{"compound": "gaseous TeHF", "system": "name: fluorohydridotellurium", "method": "ωB97X-D3(BJ)", "r(Te-H) [Å]": 1.655, "r(Te-F) [Å]": 1.912, "angle F-Te-H [degrees]": 94}